Computed values

- monoclinic (P21/c) HfO2 with La on 6.25% and Ce on 3.12% of cation sites and compensating vacancies on 1.56% of O sites, zero stress, one Hf29La2CeO63 special quasirandom structure (SQS): r²SCAN+rVV10 angle between the a and c axes of the monoclinic cell (β) 98.2 degrees, V per cation 34.99 Å3
- one In atom on free-standing graphene with a six-atom hole (one ring) whose 6 rim atoms are replaced by O, where it lands: r²SCAN+rVV10 net atomic charge of In from Bader analysis 0.91 e, minimum In–O separation 2.85 Å
- α-cristobalite SiO2(101) with 4.9 Q³ silanols/nm², C atom (in C8H19MoN2O; bonded to N and 3 C; one of 2 alike) of the adsorbed product of the step O-Mo(NtBu)2(NMe2)* + H2O → O-Mo(NtBu)2(OH)* + HNMe2 (earlier: Mo(NtBu)2(NMe2)2 binds at O-H and loses NMe2 as HNMe2), coverage 0.61 × 10¹⁴ cm⁻²: HSE06 ΔSCF on r²SCAN+rVV10 geometries (remark: its lab check passed, but had no case like this; the product may have lower forms) binding energy Eb of the carbon 1s level with respect to the vacuum level of the surface without adsorbates (calibrated to one measured line) 291.53 eV
- the gas-phase reaction TiCl3(dmae) → TiCl3 + dmae, dmae: 2-dimethylaminoethoxo: a collision-limit estimate on ωB97M(2)//PBE0-D3(BJ) (remark: not checked against measurements) log10 k∞ (s⁻¹), upper bound, 200 °C -28.4, log10 k∞ (s⁻¹), upper bound, 300 °C -19.8, log10 k∞ (s⁻¹), upper bound, 400 °C -13.9
- a C dangling bond (backed by three Si, a C adatom over a second-layer C) near the interface of nitrided SiO2 on the polar faces of 4H-SiC, 0.5 Å into the amorphous SiO2 from interface 1, the Si face, (0001), of 4H-SiC against nitrided SiO2, total charge +1, reaction: C-H + H on an anion → bare C + H2: HISS (remark: one path at one site in one model; the bonds that change differ from those named; an end point may not be fully relaxed; more than one step, with one saddle converged; the same calculation in HSE06 missed its lab check) energy of the transition state relative to the neutral dangling bond alone, H2 in the gas and a hole at the valence edge of 4H-SiC -1.87 eV
- Ru(0001), with a full layer of H in fcc hollows, N atom (bonded to 2 C and Hf; N-C 1.45 Å, N-Hf 2.14 Å) of intact adsorbed Hf(NMe2)4, coverage 0.99 per nm²: r²SCAN ΔSCF on r²SCAN+rVV10 geometries (remark: not checked against measurements; partly dissociated, with a bond stretched by over 18%; a bond of the surface opens) N 1s core-level shift relative to N bonded to 2 C and Hf in gas-phase Hf(NMe2)4 (adsorbate-free surface's work function added) -0.77 eV, initial-state contribution to the N 1s core-level shift relative to N bonded to 2 C and Hf in gas-phase Hf(NMe2)4, with the work function of the adsorbate-free surface added 1.79 eV, final-state (screening) part of the N 1s shift (relative to N bonded to 2 C and Hf in gaseous Hf(NMe2)4, after adding the adsorbate-free surface's work function) -2.56 eV
- bare Mo(110) surface, reaction Mo(CO)6 → Mo(CO)5* + CO* at a full inhibitor layer of butylamine (bound by BuNH2 → C4H10N* + ½ H2; 5.9 per nm²), 1.54 nm² of surface per supercell: rev-vdW-DF2//r²SCAN+rVV10 (remark: not checked against measurements; the inhibitors move aside, over an unknown barrier; the top may be a constrained point on the way into the layer) energy of the transition state with respect to the separated reactants 3.42 eV, increase in TS energy caused by the inhibitor, relative to the uninhibited surface, each at its best site 8.04 eV
- B1-phase GaN with Zn occupying 4.17% and Nb occupying 2.08% of cation sites, zero stress, one Ga45Zn2NbN48 special quasirandom structure (SQS): LDA (remark: not checked against measurements) a-axis lattice parameter 4.194 Å
- the reaction CH2CH* → C2H2* + H* on Rh(211): harmonic transition-state theory on r²SCAN+rVV10//rev-vdW-DF2 (remark: the same calculation in rev-vdW-DF2 missed its lab check on barriers; the slab's lower magnetic state isn't used) log₁₀ of the forward rate constant kf (s⁻¹) at 200 °C 11.9, log₁₀ of the forward rate constant kf (s⁻¹) at 300 °C 12.1, log₁₀ of the forward rate constant kf (s⁻¹) at 400 °C 12.1, log10 of the reverse reaction rate per site in s⁻¹ at unit coverages and 300 °C 5.6
- gas-phase ion-pair formation e⁻ + AlMe(nBu) → AlMe⁺ + nBu⁻ + e⁻: PBE0-D3(BJ)//ωB97X-D3(BJ) (remark: not checked against measurements) thermodynamic threshold (T = 0 K) 9.58 eV
- Sc-doped monoclinic ZrO2 (P21/c) with Sc on 6.25% of cation sites and charge-compensating vacancies on 1.56% of O sites, epitaxial constraint: polar phase (001), biaxial strain +1%, orientation of lowest energy for this phase, 1 SQS, Zr30Sc2O63: r²SCAN+rVV10 (remark: not checked against measurements) energy relative to the polar orthorhombic Pca2_1 film -34.1 meV per formula unit
- O at the asymmetric 35.4° grain boundary (1 -4 1)/(-11 -4 5) (Σ27) in fcc Cu, lowest-energy structure located, 2.46 solutes per nm²: r²SCAN (remark: not checked against measurements; the solute changed the boundary's structure; includes a gain of the host's own) mean segregation energy per solute atom from the most favorable site in bulk Cu, negative if bound -1.36 eV
- Gd-doped wurtzite Ga0.75Sc0.25N with Gd on 2.08% of cation sites, stress-free, single Ga35Sc12GdN48 special quasirandom structure, collective polarization reversal through the hexagonal-BN-like intermediate: r²SCAN (remark: not checked against measurements) polarization reversal barrier 271.9 meV per formula unit, end-point energy difference of the switching path (final minus initial) at fixed dopant arrangement 5.0 meV per formula unit
- S substituting for Ni at the Σ7 (321)[-111] symmetric tilt grain boundary in CsCl-type NiAl, one solute atom per 0.92 nm²: r²SCAN (remark: not checked against measurements) segregation energy at the most stable site, relative to a substitutional site in bulk NiAl (negative = favorable segregation) -1.66 eV
- an isolated pair of neutral Sb and Ba atoms, lowest electronic state found, spin-unrestricted: scalar-relativistic r²SCAN (remark: spin-contaminated, so the true ground state's may differ) net number of unpaired spins at a separation of 0.9 Å 1
- isolated neutral Ga–Se diatomic system, lowest electronic state found, classical scattering, repulsive part of the potential, vs. center-of-mass energy: scalar-relativistic ωB97M-V (remark: not checked against measurements) σm at 100 eV 3.79 Å², σm at 300 eV 2.39 Å², σm at 1000 eV 1.35 Å², σm at 3000 eV 0.694 Å²